Computed values

Formula, Space group, Case, Theory, Result
Ge2SiC3 (010), "Cm, #8", 6.4 Å film, hybrid DFT (HSE06), IP 5.01 eV
B20 RuGe (001), -, 4.9 Å film, DFT-PBE, surface energy σ 1.27 J/m²